Relaxed structures from a DFT study of these cases:
- RuO4 adsorbed on a full inhibitor layer of (dimethylamino)dimethyl(octyl)silane (bound by SiMe2(nOct)(NMe2) + H* → SiC10H23* + C2H7N; 2.8 per nm²) on amorphous SiO2 with 4.1 OH per nm²
- the reaction [C10H22Si]H* + RuO4 → [C10H22Si]ORuO2(OH)* at a full inhibitor layer of (dimethylamino)dimethyl(octyl)silane (bound by SiMe2(nOct)(NMe2) + H* → SiC10H23* + C2H7N; 2.8 per nm²) on amorphous SiO2 with 4.1 OH per nm²
- the reaction O-H* + RuO4 → O-RuO3(OH)* at a full inhibitor layer of (dimethylamino)dimethyl(octyl)silane (bound by SiMe2(nOct)(NMe2) + H* → SiC10H23* + C2H7N; 2.8 per nm²) on amorphous SiO2 with 4.1 OH per nm²
- RuO4 adsorbed on a full inhibitor layer of (dimethylamino)dimethyl(octyl)silane (bound by SiMe2(nOct)(NMe2) + H* → SiC10H23* + C2H7N; 2.8 per nm²), less one molecule per cell, on amorphous SiO2 with 4.1 OH per nm²
- the reaction [C10H22Si]H* + RuO4 → [C10H22Si]ORuO2(OH)* at a full inhibitor layer of (dimethylamino)dimethyl(octyl)silane (bound by SiMe2(nOct)(NMe2) + H* → SiC10H23* + C2H7N; 2.8 per nm²), less one molecule per cell, on amorphous SiO2 with 4.1 OH per nm²
- the reaction O-H* + RuO4 → O-RuO3(OH)* at a full inhibitor layer of (dimethylamino)dimethyl(octyl)silane (bound by SiMe2(nOct)(NMe2) + H* → SiC10H23* + C2H7N; 2.8 per nm²), less one molecule per cell, on amorphous SiO2 with 4.1 OH per nm²

They can include metastable forms and reference structures, such as a clean host or a free molecule. Learned potentials proposed many of the starting structures, and made any amorphous part.

A slab (C40H100O60Si33), relaxed in r2SCAN+rVV10 with the first 34 atoms held:
233
Lattice="12.0481 0 0 -0.1842 12.0409 0 0 0 37.5" pbc="T T F"
H 6.495 8.504 6
H 1.397 2.37 6.221
H 5.891 4.253 6.189
H 11.44 11.547 6.236
O 0.269 11.591 6.618
O 0.771 2.226 6.933
O 8.161 3.645 7.092
H 10.633 4.226 7.212
Si 6.606 3.958 7.436
Si 6.571 8.685 7.449
Si 0.771 0.764 7.654
O 7.192 10.182 7.743
H 2.94 4.14 7.884
Si 9.444 3.98 8.027
O 5.941 2.668 8.148
O 7.549 7.546 8.092
O 5.076 8.57 8.086
O 2.237 0.405 8.21
O 6.488 5.182 8.481
O 9.145 0.083 8.704
O 11.695 0.874 8.784
O 9.067 5.368 8.81
O 3.884 10.753 8.875
O 9.703 2.679 8.951
Si 7.654 6.183 8.968
Si 7.948 10.878 9.001
Si 3.326 0.06 9.347
Si 10.2 1.178 9.301
Si 4.285 9.267 9.312
O 8.806 9.659 9.647
O 2.968 8.441 9.835
O 6.863 11.426 10.101
O 5.329 9.28 10.562
O 2.308 11.819 10.685
Si 3.013 4.295 9.329
O 3.04 5.892 9.449
O 4.475 1.16 9.659
Si 5.364 2.513 9.667
O 4.375 3.737 9.992
O 1.795 3.612 10.157
O 7.313 6.454 10.521
Si 2.863 7.017 10.561
O 6.533 2.631 10.797
O 10.324 1.086 10.907
O 1.411 6.782 11.243
Si 9.175 9.467 11.219
O 10.663 9.995 11.474
O 11.719 3.254 11.552
O 4.133 7.031 11.582
Si 1.284 3.312 11.669
Si 7.082 11.501 11.702
O 9.037 3.161 11.793
O 8.991 7.964 11.758
Si 10.444 2.342 11.941
Si 4.973 8.397 11.916
Si 7.587 2.457 12.021
Si 7.664 7.05 11.977
Si 1.983 0.29 12.127
O 7.91 0.874 12.089
O 8.148 10.359 12.104
O 1.957 1.924 12.213
O 0.287 11.833 12.319
O 6.404 7.944 12.523
O 1.661 4.579 12.644
Si 1.141 6.126 12.702
O 5.808 11.308 12.676
Si 11.394 10.616 12.77
O 3.986 9.255 12.865
O 7.974 5.899 13.046
O 11.653 6.207 13.23
O 0.245 9.392 13.326
O 2.695 11.596 13.263
O 10.752 1.808 13.431
O 7.06 2.853 13.506
O 1.91 7.171 13.7
O 10.301 11.235 13.814
Si 3.353 10.278 13.952
H 7.827 10.205 14.194
H 4.572 5.226 14.272
Si 1.128 8.472 14.324
Si 5.912 11.345 14.327
Si 10.249 0.684 14.482
Si 8.482 5.672 14.576
O 9.14 4.185 14.688
O 6.158 0.825 14.823
O 8.715 1.071 14.805
Si 7.339 1.941 14.846
Si 11.264 6.5 14.803
H 5.393 8.18 14.832
O 7.149 10.44 14.837
O 9.677 6.752 14.901
O 2.282 9.458 14.871
O 4.526 10.777 14.926
H 10.008 4.14 15.107
O 0.045 7.811 15.345
C 4.565 5.036 15.35
H 4.792 3.98 15.506
O 11.707 5.2 15.644
O 7.285 5.893 15.595
H 3.548 5.23 15.702
O 11.105 0.723 15.839
C 5.303 7.929 15.887
H 0.713 2.461 16.233
O 7.155 2.719 16.244
H 2.179 3.447 16.225
Si 5.772 6.168 16.199
H 4.267 8.109 16.189
H 10.538 9.607 16.155
H 5.937 8.631 16.433
H 1.193 10.52 16.653
H 1.739 0.181 16.787
C 1.284 3.199 16.801
H 9.148 10.378 16.923
H 8.032 0.065 17.036
H 4.327 1.654 16.99
C 10.223 10.206 17.012
Si 0.237 4.695 17.123
Si 11.204 11.783 17.161
H 1.903 6.529 17.259
C 0.984 11.409 17.253
H 6.203 11.59 17.374
H 10.2 3.473 17.629
C 7.182 0.224 17.7
Si 6.662 2.022 17.684
H 1.611 2.728 17.733
C 4.808 2.152 17.837
H 4.452 3.183 17.866
H 10.385 9.595 17.906
C 1.204 6.058 17.961
C 10.753 4.292 18.097
H 10.094 5.164 18.115
C 5.876 5.98 18.062
H 3.554 11.351 18.097
H 8.018 5.956 18.175
H 7.352 7.565 18.222
H 0.51 6.85 18.27
H 3.017 9.7 18.313
H 5.756 4.945 18.393
H 5.03 6.534 18.491
H 9.799 0.931 18.635
C 7.195 6.545 18.596
C 10.86 0.684 18.676
C 2.942 10.708 18.741
C 1.495 11.184 18.68
H 7.307 11.955 18.701
H 11.422 1.615 18.778
H 4.469 1.654 18.751
H 2.778 4.863 18.828
H 8.605 2.589 19.002
H 7.528 3.952 19.002
C 7.551 2.864 19.095
H 10.956 4.01 19.133
H 1.593 0.079 19.246
C 1.968 5.516 19.176
H 0.859 10.459 19.207
H 3.164 7.283 19.485
H 5.515 10.971 19.457
H 11.027 0.093 19.58
H 1.313 4.877 19.782
H 5.146 9.334 19.937
H 9.384 5.978 20.149
C 2.558 6.589 20.083
C 7.325 6.552 20.117
H 9.138 7.712 20.098
C 4.992 10.385 20.216
C 3.51 10.729 20.154
H 6.922 1.34 20.507
C 7.021 2.434 20.469
H 6.973 5.593 20.518
H 1.746 7.19 20.513
H 6.664 7.316 20.544
H 6.008 2.829 20.607
C 8.765 6.787 20.557
H 3.369 11.735 20.571
H 9.813 2.65 20.708
H 11.994 2.684 20.743
H 4.204 5.383 20.746
H 2.938 10.051 20.801
H 7.6 11.004 20.785
H 2.419 2.744 20.922
C 3.41 5.993 21.196
H 7.333 9.371 21.345
H 1.812 1.207 21.546
H 9.263 1.216 21.546
H 4.633 7.729 21.509
C 9.307 2.311 21.616
C 7.893 2.876 21.646
C 7.133 10.421 21.588
C 5.628 10.664 21.572
C 1.818 2.287 21.712
C 0.397 2.835 21.728
H 7.949 3.971 21.662
H 2.798 5.303 21.791
H 5.432 11.708 21.847
H 0.416 3.919 21.895
H 10.968 6.06 21.96
H 10.905 7.812 21.986
C 8.98 6.847 22.062
C 4.044 7.029 22.113
H 5.149 10.053 22.347
C 10.459 6.912 22.43
H 8.535 5.96 22.531
H 8.448 7.71 22.478
H 11.558 1.099 22.636
H 7.406 2.58 22.583
H 3.259 7.629 22.591
H 2.324 2.471 22.663
H 5.685 5.77 22.699
C 11.572 2.184 22.797
C 10.136 2.704 22.834
H 10.149 3.798 22.924
H 8.857 10.594 22.906
C 7.782 10.78 22.917
C 4.937 6.412 23.181
H 7.628 11.838 23.151
H 6.271 8.075 23.395
H 9.639 2.332 23.737
H 7.351 10.199 23.737
H -0.006 2.34 23.774
H 4.339 5.752 23.821
C 10.735 6.897 23.931
C 5.651 7.445 24.042
H 11.81 6.775 24.096
H 10.739 9.042 24.236
H 10.256 6.015 24.373
H 4.91 8.114 24.496
C 10.258 8.153 24.65
H 9.179 8.287 24.554
H 7.285 6.179 24.694
C 6.513 6.818 25.129
H 7.011 7.575 25.737
H 10.49 8.114 25.715
H 5.91 6.199 25.796

A slab (C40H100O60Si33), relaxed in r2SCAN+rVV10 with the first 34 atoms held:
233
Lattice="12.0481 0 0 -0.1842 12.0409 0 0 0 37.5" pbc="T T F"
H 6.495 8.504 6
H 1.397 2.37 6.221
H 5.891 4.253 6.189
H 11.44 11.547 6.236
O 0.269 11.591 6.618
O 0.771 2.226 6.933
O 8.161 3.645 7.092
H 10.633 4.226 7.212
Si 6.606 3.958 7.436
Si 6.571 8.685 7.449
Si 0.771 0.764 7.654
O 7.192 10.182 7.743
H 2.94 4.14 7.884
Si 9.444 3.98 8.027
O 5.941 2.668 8.148
O 7.549 7.546 8.092
O 5.076 8.57 8.086
O 2.237 0.405 8.21
O 6.488 5.182 8.481
O 9.145 0.083 8.704
O 11.695 0.874 8.784
O 9.067 5.368 8.81
O 3.884 10.753 8.875
O 9.703 2.679 8.951
Si 7.654 6.183 8.968
Si 7.948 10.878 9.001
Si 3.326 0.06 9.347
Si 10.2 1.178 9.301
Si 4.285 9.267 9.312
O 8.806 9.659 9.647
O 2.968 8.441 9.835
O 6.863 11.426 10.101
O 5.329 9.28 10.562
O 2.308 11.819 10.685
Si 3.011 4.298 9.332
O 3.027 5.894 9.468
O 4.473 1.161 9.66
Si 5.364 2.514 9.668
O 4.376 3.74 9.991
O 1.794 3.613 10.158
O 7.305 6.464 10.516
Si 2.856 7.024 10.577
O 6.528 2.629 10.804
O 10.33 1.087 10.906
Si 9.179 9.468 11.217
O 1.409 6.797 11.274
O 10.665 10.004 11.461
O 11.719 3.26 11.554
O 4.129 7.039 11.596
Si 1.285 3.317 11.67
Si 7.087 11.494 11.703
O 9.039 3.158 11.784
O 8.995 7.964 11.754
Si 10.447 2.343 11.937
Si 4.972 8.406 11.921
Si 7.593 2.449 12.018
Si 7.663 7.056 11.97
Si 1.989 0.298 12.127
O 7.92 0.867 12.08
O 8.155 10.356 12.106
O 1.96 1.932 12.212
O 0.295 11.838 12.317
O 6.405 7.949 12.524
O 1.663 4.581 12.65
Si 1.14 6.126 12.729
O 5.824 11.299 12.691
O 3.967 9.28 12.841
Si 11.409 10.613 12.755
O 7.982 5.887 13.016
O 11.657 6.183 13.277
O 0.268 9.379 13.277
O 2.706 11.621 13.269
O 10.754 1.801 13.423
O 7.082 2.824 13.513
O 1.905 7.167 13.737
O 10.33 11.219 13.823
H 4.839 4.776 13.943
Si 3.346 10.289 13.95
H 7.848 10.193 14.244
Si 1.122 8.487 14.322
Si 5.921 11.319 14.342
Si 10.279 0.673 14.479
Si 8.486 5.653 14.546
O 9.191 4.186 14.644
H 4.465 7.595 14.581
O 6.183 0.795 14.85
O 8.739 1.029 14.811
Si 7.367 1.908 14.847
Si 11.242 6.529 14.833
O 9.648 6.762 14.9
O 2.263 9.489 14.87
O 7.134 10.386 14.862
O 4.528 10.756 14.931
C 4.645 4.686 15.017
H 10.016 4.148 15.143
H 3.582 4.903 15.164
H 4.83 3.651 15.305
O 0.009 7.865 15.336
H 5.823 8.368 15.419
O 7.26 5.827 15.545
C 5.024 7.633 15.516
O 11.158 0.738 15.821
O 11.681 5.28 15.752
Si 5.658 5.942 15.946
O 7.205 2.708 16.232
H 4.333 7.995 16.283
H 10.625 9.632 16.287
H 0.633 2.598 16.549
H 2.113 3.553 16.451
H 1.78 0.236 16.798
H 1.262 10.563 16.887
H 4.376 1.611 17.044
H 9.204 10.43 16.967
H 8.026 0.073 17.118
C 1.224 3.364 17.059
C 10.278 10.274 17.098
Si 11.241 11.866 17.192
Si 0.218 4.91 17.271
H 2.078 6.548 17.294
C 1.027 11.523 17.356
H 6.206 11.645 17.554
Si 6.7 2.085 17.698
H 4.466 3.229 17.747
C 7.207 0.283 17.808
C 4.844 2.21 17.831
H 10.082 3.927 17.838
C 5.586 5.803 17.805
H 1.56 2.953 18.015
C 1.235 6.32 17.96
H 0.618 7.226 17.986
H 10.414 9.717 18.032
H 4.551 5.984 18.125
H 7.544 6.642 18.109
H 5.836 4.8 18.151
H 6.266 7.835 18.153
C 10.755 4.639 18.321
H 3.569 11.659 18.28
H 9.77 1.057 18.531
H 10.202 5.575 18.453
C 6.524 6.816 18.469
C 10.831 0.832 18.642
H 11.371 1.776 18.737
H 7.555 0.024 18.812
H 4.512 1.808 18.794
H 7.651 4.104 18.788
H 3.089 10.058 18.802
C 1.492 11.514 18.817
H 8.638 2.69 18.986
C 7.602 3.037 19.027
C 2.954 11.126 19.013
H 1.522 0.471 19.246
H 10.987 4.25 19.316
H 2.423 5.132 19.327
C 1.746 5.995 19.369
H 9.063 7.749 19.369
H 0.865 10.838 19.413
H 3.318 7.47 19.451
H 10.954 0.281 19.579
H 5.494 11.731 19.881
H 0.907 5.684 20.005
C 6.488 6.742 19.99
H 11.418 8.635 19.973
C 2.467 7.145 20.064
H 1.795 8.01 20.13
H 6.795 5.74 20.308
H 5.45 6.855 20.316
C 7.052 2.833 20.442
C 8.847 7.651 20.44
H 7.03 8.788 20.359
C 3.442 11.452 20.42
H 6.064 3.302 20.517
H 5.139 10.128 20.481
H 3.424 0.472 20.622
H 6.89 1.764 20.632
C 4.922 11.191 20.643
H 9.792 2.663 20.661
H 9.173 6.642 20.728
C 7.348 7.79 20.684
H 9.349 9.693 20.891
C 11.162 8.547 21.037
C 9.656 8.687 21.207
H 2.852 10.893 21.157
H 8.137 4.459 21.345
H 11.472 7.539 21.338
H 3.627 5.885 21.352
H 7.47 11.817 21.439
C 7.962 3.393 21.537
C 2.96 6.752 21.451
H 4.418 8.336 21.527
H 11.643 10.599 21.545
C 9.309 2.688 21.643
H 0.029 2.842 21.594
H 0.959 9.497 21.707
H 7.165 7.748 21.766
C -0.12 9.587 21.842
H 9.147 1.643 21.929
C 5.409 11.614 22.023
H 1.55 0.823 22.079
H 2.111 6.406 22.054
H 5.392 0.643 22.162
C 3.696 7.857 22.199
H 7.083 10.272 22.154
C 6.893 11.346 22.245
H 9.41 8.621 22.275
H 10.315 4.432 22.372
H 11.13 0.697 22.459
H 7.448 3.338 22.504
H 2.991 8.645 22.491
C 11.67 2.779 22.613
C 10.26 3.365 22.623
H 4.827 11.095 22.794
H 11.715 9.487 22.91
C 1.135 0.809 23.089
C 11.755 1.335 23.093
H 5.158 6.584 23.114
H 0.276 3.396 23.239
C 4.436 7.348 23.429
H 5.818 8.986 23.501
H 1.008 11.822 23.453
H 9.848 3.312 23.639
C 7.394 11.842 23.593
H 7.44 0.882 23.69
H 1.781 1.424 23.72
H 8.457 11.628 23.732
H 11.331 1.268 24.102
H 3.732 6.84 24.1
C 5.166 8.443 24.194
H 6.847 11.366 24.411
H 4.438 9.176 24.561
H 6.759 7.217 24.999
C 5.992 7.909 25.355
H 6.492 8.712 25.898
H 5.366 7.363 26.065

A slab (C40H100O64RuSi33), relaxed in r2SCAN+rVV10 with the first 34 atoms held:
238
Lattice="12.0481 0 0 -0.1842 12.0409 0 0 0 35" pbc="T T F"
H 6.495 8.504 6
H 1.397 2.37 6.221
H 5.891 4.253 6.189
H 11.44 11.547 6.236
O 0.269 11.591 6.618
O 0.771 2.226 6.933
O 8.161 3.645 7.092
H 10.633 4.226 7.212
Si 6.606 3.958 7.436
Si 6.571 8.685 7.449
Si 0.771 0.764 7.654
O 7.192 10.182 7.743
H 2.94 4.14 7.884
Si 9.444 3.98 8.027
O 5.941 2.668 8.147
O 7.549 7.546 8.092
O 5.076 8.57 8.086
O 2.237 0.405 8.21
O 6.488 5.182 8.481
O 9.145 0.083 8.704
O 11.695 0.874 8.784
O 9.067 5.368 8.81
O 3.884 10.753 8.875
O 9.703 2.679 8.951
Si 7.654 6.183 8.968
Si 7.948 10.878 9.001
Si 3.326 0.06 9.346
Si 10.2 1.178 9.301
Si 4.285 9.267 9.312
O 8.806 9.659 9.647
O 2.968 8.441 9.835
O 6.863 11.426 10.101
O 5.329 9.28 10.562
O 2.308 11.819 10.685
Si 3.025 4.295 9.329
O 3.074 5.892 9.451
O 4.477 1.155 9.656
Si 5.37 2.504 9.667
O 4.38 3.726 10
O 1.793 3.623 10.145
O 7.321 6.436 10.527
Si 2.869 7.017 10.558
O 6.546 2.602 10.791
O 10.336 1.088 10.907
O 1.408 6.773 11.216
Si 9.159 9.468 11.217
O 10.624 10.046 11.481
O 11.729 3.253 11.567
O 4.123 7.041 11.601
Si 1.298 3.322 11.662
O 9.008 7.954 11.731
Si 7.067 11.503 11.714
O 9.043 3.162 11.794
Si 10.45 2.339 11.937
Si 4.983 8.398 11.922
Si 7.598 2.434 12.017
Si 7.69 7.033 11.978
Si 1.969 0.305 12.115
O 7.956 0.856 12.087
O 8.086 10.31 12.097
O 1.976 1.938 12.201
O 0.258 11.889 12.3
O 6.416 7.92 12.513
O 1.69 4.588 12.63
Si 1.147 6.127 12.68
O 5.776 11.407 12.687
Si 11.375 10.666 12.764
O 4.013 9.286 12.866
O 8.044 5.888 13.044
O 11.659 6.161 13.212
O 0.257 9.448 13.279
O 2.66 11.6 13.252
O 10.709 1.857 13.458
O 7.048 2.83 13.487
O 1.886 7.202 13.669
H 8.136 9.346 13.84
O 10.299 11.28 13.827
Si 3.333 10.293 13.941
H 4.74 4.778 14.21
Si 1.101 8.508 14.288
Si 5.849 11.45 14.346
Si 10.258 0.712 14.529
H 9.926 3.828 14.459
O 8.576 8.764 14.496
Si 8.501 5.577 14.578
H 4.213 7.396 14.713
O 9.036 4.044 14.754
Si 11.348 6.448 14.805
O 7.102 10.575 14.783
O 6.136 0.912 14.884
O 8.73 1.115 14.892
Si 7.352 2 14.88
H 5.737 8.249 14.925
O 2.263 9.474 14.861
O 4.472 10.842 14.929
O 9.766 6.503 14.993
C 4.63 4.709 15.298
O -0.01 7.861 15.279
C 5.001 7.627 15.433
H 3.582 4.937 15.516
H 4.836 3.683 15.591
O -0.007 5.264 15.635
O 7.279 5.844 15.562
O 11.213 0.75 15.816
Si 5.712 6.021 16.06
Ru 8.119 9.56 16.144
O 7.139 2.831 16.243
H 4.56 8.228 16.23
H 1.816 11.274 16.402
H 11.269 9.751 16.466
H 2.18 0.968 16.563
H 0.753 2.698 16.611
O 8.967 10.941 16.574
H 2.292 3.54 16.712
O 9.017 8.317 16.863
C 1.74 0.089 17.033
O 6.694 9.472 17.051
Si 11.925 0.07 17.16
C 1.324 3.415 17.203
Si 0.385 5.007 17.229
H 4.322 1.869 17.263
H 2.186 6.733 17.251
C 11.415 10.283 17.406
H 6.358 11.912 17.367
H 10.161 4.153 17.671
H 8.183 0.412 17.77
Si 6.682 2.33 17.762
H 4.143 11.489 17.791
H 4.438 3.497 17.931
C 5.776 6.06 17.944
H 0.245 9.829 17.878
C 7.125 0.548 17.99
C 4.839 2.487 18.003
C 1.419 6.388 17.956
C 10.811 4.902 18.132
H 10.297 5.866 18.061
H 7.913 6.217 18.082
H 10.558 10.068 18.052
H 1.501 2.987 18.192
H 0.776 7.254 18.159
H 7.096 7.766 18.183
H 3.202 10.061 18.164
H 5.715 5.043 18.343
H 4.878 6.579 18.303
C 2.132 11.91 18.443
H 11.238 2.088 18.452
C 7.037 6.711 18.512
C 3.411 11.086 18.5
C 11.231 1.009 18.615
H 10.194 0.706 18.782
H 2.495 0.846 18.905
H 8.714 2.814 18.922
H 7.776 4.283 18.915
H 6.963 0.268 19.03
H 4.581 2.095 18.992
H 2.853 5.156 18.99
C 7.699 3.204 19.061
H 1.398 11.417 19.096
H 10.919 4.66 19.192
C 2.073 5.883 19.249
H 5.919 10.486 19.155
H 11.78 0.801 19.537
H 3.348 7.601 19.559
H 1.343 5.322 19.848
C 4.001 11.085 19.903
C 7.16 6.697 20.038
H 9.012 7.802 20.003
C 5.309 10.318 20.045
H 9.195 6.068 20.092
C 2.686 6.952 20.148
H 5.114 9.24 20.058
H 4.363 0.089 20.194
H 8.022 10.919 20.339
H 6.802 5.732 20.419
C 7.214 2.88 20.481
C 8.602 6.902 20.483
H 6.501 7.454 20.479
H 1.892 7.602 20.538
H 6.999 1.808 20.566
H 10.071 2.932 20.578
H 0.21 3.058 20.572
H 3.26 10.704 20.619
H 2.681 3.115 20.732
H 6.259 3.388 20.665
H 4.263 5.696 20.871
H 7.703 9.33 20.987
H 2.108 1.499 21.158
C 7.586 10.396 21.199
H 9.42 1.486 21.315
C 3.466 6.322 21.295
C 6.103 10.731 21.283
H 5.999 11.815 21.427
C 2.097 2.549 21.463
C 9.558 2.565 21.471
C 0.67 3.069 21.566
C 8.201 3.249 21.589
H 8.356 4.331 21.591
H 4.699 8.031 21.721
H 2.808 5.635 21.844
H 0.679 4.118 21.888
H 10.753 6.076 21.857
H 10.802 7.827 21.932
C 8.819 6.985 21.99
H 11.833 1.215 22.216
H 5.67 10.274 22.182
C 4.085 7.31 22.272
H 2.612 2.617 22.425
C 10.301 6.945 22.353
H 8.354 7.892 22.388
H 9.413 10.537 22.377
C 11.864 2.263 22.541
H 8.308 6.148 22.482
C 8.348 10.764 22.463
H 7.753 2.999 22.559
C 10.438 2.789 22.695
H 8.25 11.831 22.681
H 5.693 5.997 22.825
H 3.296 7.896 22.76
H 10.476 3.863 22.921
C 4.947 6.628 23.327
H 7.962 10.219 23.329
H 0.311 2.264 23.518
H 9.964 2.315 23.562
H 6.298 8.261 23.655
H 4.325 5.945 23.921
C 10.582 6.866 23.851
H 11.653 6.694 24.004
H 10.663 8.998 24.237
H 10.071 5.987 24.262
C 5.663 7.598 24.256
H 9.083 8.281 24.543
C 10.157 8.109 24.622
H 4.925 8.246 24.744
H 7.273 6.268 24.839
C 6.506 6.891 25.308
H 10.398 8.02 25.682
H 5.888 6.239 25.929
H 7.011 7.599 25.967

A slab (C40H100O64RuSi33), relaxed in r2SCAN+rVV10 with the first 34 atoms held:
238
Lattice="12.0481 0 0 -0.1842 12.0409 0 0 0 35" pbc="T T F"
H 6.495 8.504 6
H 1.397 2.37 6.221
H 5.891 4.253 6.189
H 11.44 11.547 6.236
O 0.269 11.591 6.618
O 0.771 2.226 6.933
O 8.161 3.645 7.092
H 10.633 4.226 7.212
Si 6.606 3.958 7.436
Si 6.571 8.685 7.449
Si 0.771 0.764 7.654
O 7.192 10.182 7.743
H 2.94 4.14 7.884
Si 9.444 3.98 8.027
O 5.941 2.668 8.147
O 7.549 7.546 8.092
O 5.076 8.57 8.086
O 2.237 0.405 8.21
O 6.488 5.182 8.481
O 9.145 0.083 8.704
O 11.695 0.874 8.784
O 9.067 5.368 8.81
O 3.884 10.753 8.875
O 9.703 2.679 8.951
Si 7.654 6.183 8.968
Si 7.948 10.878 9.001
Si 3.326 0.06 9.346
Si 10.2 1.178 9.301
Si 4.285 9.267 9.312
O 8.806 9.659 9.647
O 2.968 8.441 9.835
O 6.863 11.426 10.101
O 5.329 9.28 10.562
O 2.308 11.819 10.685
Si 3.025 4.295 9.329
O 3.075 5.892 9.451
O 4.477 1.155 9.656
Si 5.37 2.504 9.667
O 4.38 3.725 10
O 1.793 3.624 10.145
O 7.32 6.436 10.526
Si 2.87 7.017 10.558
O 6.545 2.602 10.792
O 10.335 1.087 10.907
O 1.409 6.773 11.216
Si 9.159 9.468 11.216
O 10.624 10.047 11.481
O 11.728 3.253 11.567
O 4.123 7.041 11.601
Si 1.297 3.322 11.662
O 9.008 7.954 11.731
Si 7.067 11.503 11.714
O 9.042 3.162 11.793
Si 10.45 2.339 11.937
Si 4.983 8.398 11.922
Si 7.597 2.435 12.018
Si 7.69 7.033 11.978
Si 1.968 0.305 12.115
O 7.954 0.856 12.089
O 8.086 10.311 12.097
O 1.976 1.938 12.201
O 0.258 11.889 12.3
O 6.416 7.92 12.513
O 1.689 4.588 12.63
Si 1.145 6.127 12.679
O 5.775 11.406 12.685
Si 11.374 10.666 12.765
O 4.012 9.286 12.865
O 8.045 5.887 13.042
O 11.658 6.163 13.209
O 0.256 9.447 13.279
O 2.659 11.6 13.252
O 10.709 1.857 13.458
O 7.049 2.831 13.488
O 1.885 7.202 13.668
H 8.139 9.349 13.841
O 10.299 11.28 13.828
Si 3.332 10.293 13.941
H 4.737 4.79 14.2
Si 1.101 8.507 14.288
Si 5.848 11.45 14.344
Si 10.258 0.712 14.529
H 9.929 3.83 14.468
O 8.58 8.768 14.498
Si 8.501 5.576 14.577
H 4.206 7.399 14.716
O 9.036 4.043 14.754
Si 11.346 6.449 14.803
O 7.1 10.576 14.783
O 6.134 0.912 14.879
O 8.73 1.114 14.893
Si 7.352 1.999 14.88
H 5.733 8.248 14.922
O 2.262 9.473 14.86
O 4.471 10.842 14.928
O 9.765 6.504 14.992
C 4.631 4.711 15.288
O -0.01 7.861 15.279
C 4.998 7.628 15.432
H 3.582 4.932 15.511
H 4.841 3.682 15.57
O -0.01 5.262 15.631
O 7.277 5.845 15.558
O 11.213 0.749 15.816
Si 5.71 6.021 16.055
Ru 8.116 9.563 16.145
O 7.139 2.825 16.246
H 4.563 8.228 16.232
H 1.812 11.265 16.403
H 11.268 9.752 16.459
H 2.179 0.959 16.564
H 0.741 2.69 16.596
O 8.952 10.948 16.589
H 2.282 3.529 16.677
O 9.018 8.324 16.865
C 1.737 0.08 17.034
O 6.69 9.459 17.048
Si 11.922 0.066 17.16
C 1.321 3.404 17.182
Si 0.385 4.997 17.222
H 4.308 1.865 17.268
H 2.182 6.731 17.251
H 6.324 11.914 17.343
C 11.408 10.281 17.402
H 10.162 4.141 17.675
H 8.139 0.375 17.829
Si 6.668 2.326 17.76
H 4.132 11.454 17.776
H 4.429 3.51 17.89
C 5.778 6.059 17.94
H 0.233 9.824 17.88
C 7.075 0.536 17.996
C 4.825 2.501 17.992
C 1.422 6.373 17.957
H 10.545 10.066 18.041
C 10.814 4.891 18.13
H 10.3 5.855 18.06
H 7.917 6.198 18.074
H 1.512 2.973 18.166
H 0.778 7.233 18.178
H 7.114 7.753 18.173
H 3.182 10.039 18.176
H 5.709 5.043 18.34
H 4.886 6.586 18.302
C 2.131 11.901 18.443
H 11.249 2.084 18.46
C 7.045 6.699 18.504
C 3.403 11.066 18.497
C 11.229 1.005 18.615
H 10.186 0.712 18.771
H 2.504 0.837 18.902
H 8.706 2.798 18.917
H 7.77 4.268 18.92
H 6.853 0.257 19.026
H 4.562 2.137 18.99
H 2.874 5.137 18.962
C 7.692 3.189 19.062
H 5.907 10.427 19.137
H 1.396 11.415 19.1
H 10.928 4.652 19.191
C 2.089 5.853 19.238
H 11.766 0.785 19.541
H 3.348 7.578 19.568
H 1.368 5.276 19.832
C 4.009 11.077 19.894
C 7.167 6.688 20.03
H 9.032 7.772 19.985
C 5.302 10.282 20.035
H 9.197 6.038 20.101
H 5.082 9.209 20.061
H 4.397 0.081 20.164
C 2.697 6.913 20.15
H 8.01 10.922 20.274
H 6.802 5.726 20.412
C 7.214 2.861 20.484
C 8.611 6.884 20.477
H 6.514 7.451 20.469
H 7.013 1.785 20.57
H 0.214 3.049 20.566
H 10.072 2.961 20.576
H 1.9 7.549 20.557
H 3.268 10.724 20.625
H 2.685 3.097 20.722
H 6.254 3.357 20.67
H 4.293 5.665 20.842
H 7.734 9.321 20.913
C 7.603 10.382 21.139
H 2.106 1.487 21.161
H 9.441 1.499 21.296
C 3.491 6.272 21.282
C 6.117 10.692 21.261
H 6 11.772 21.422
C 2.1 2.539 21.458
C 9.564 2.578 21.464
C 0.674 3.065 21.559
C 8.198 3.241 21.59
H 8.336 4.326 21.597
H 4.702 7.991 21.735
H 2.844 5.567 21.82
H 0.687 4.116 21.874
H 10.769 6.107 21.86
H 10.79 7.859 21.937
C 8.82 6.987 21.983
H 11.833 1.218 22.221
H 5.713 10.217 22.164
C 4.102 7.25 22.275
H 9.453 10.538 22.279
H 2.617 2.612 22.419
C 10.3 6.969 22.354
H 8.343 7.894 22.366
C 8.387 10.752 22.389
C 11.867 2.269 22.54
H 8.316 6.151 22.483
H 7.757 2.98 22.56
H 8.282 11.817 22.615
C 10.442 2.798 22.692
H 5.737 5.958 22.796
H 3.306 7.815 22.778
H 10.481 3.871 22.92
C 4.978 6.561 23.313
H 8.025 10.198 23.259
H 0.315 2.273 23.517
H 9.965 2.322 23.556
H 6.3 8.21 23.683
H 4.371 5.852 23.89
C 10.572 6.891 23.853
H 11.646 6.744 24.014
H 10.6 9.024 24.248
H 10.079 5.999 24.258
C 5.673 7.524 24.266
H 9.035 8.268 24.541
C 10.113 8.121 24.626
H 7.303 6.21 24.829
H 4.922 8.148 24.763
C 6.523 6.809 25.307
H 10.349 8.033 25.688
H 5.912 6.132 25.909
H 7.011 7.51 25.985
